{"formula": "a-HfO₂ with 6.7 OH per nm², modified by swapping OH for Cl at 1.7 per nm²", "case": "recoil ejection of Hf from the surface, Hf launched straight out along the surface normal, E_recoil = 12.68 eV, 6×Hf-O + 1×Hf-Cl bonds, 3.57 Å under the highest atom, A = 1.19 nm², T = 0 K, one run", "xc": "r2SCAN molecular dynamics", "remark": "may be off, as the trajectory didn't conserve energy well; a learned potential made the glass", "gain in potential energy (at 14.8 fs) [eV]": 2.19, "gain in potential energy (at 31.3 fs) [eV]": 5.16, "gain in potential energy (at 53.8 fs) [eV]": 7.51, "gain in potential energy (at 89.8 fs) [eV]": 9.73, "gain in potential energy (at 151.3 fs) [eV]": 10.16, "gain in potential energy (at 238.3 fs) [eV]": 9.18}
{"formula": "Si(100)-(2×1), with one H on each dimer atom, then modified (H replaced by Br: 1.7 per nm²)", "case": "recoil ejection of SiBr from the surface, kick along the outward normal to the group SiBr as a whole, which has 3 Si-Si bonds to the surface and whose Si lies 2.08 Å below the highest atom, 1.18 nm² cell at 0 K, one trajectory after a recoil of 19.06 eV", "xc": "r2SCAN molecular dynamics", "gain in potential energy (at 9.02 fs) [eV]": 0.93, "gain in potential energy (at 18.4 fs) [eV]": 2.66, "gain in potential energy (at 28.02 fs) [eV]": 4.39, "gain in potential energy (at 37.97 fs) [eV]": 5.57, "gain in potential energy (at 50.03 fs) [eV]": 6.61, "gain in potential energy (at 60.82 fs) [eV]": 7.48}